First-principles data

Crystal & Space group & Method & Remark & Result \\
\hline
orthorhombic AlInO$_3$ & Pmn2$_1$, no. 31 & HSE06 hybrid DFT & - & atomic volume 17 Å³ per atom \\
trigonal Hg$_5$CdS$_4$Te$_2$ & P3m1, no. 156 & Stillinger-Weber (force field) & without LO-TO splitting & top zone-centre optical mode 356 1/cm \\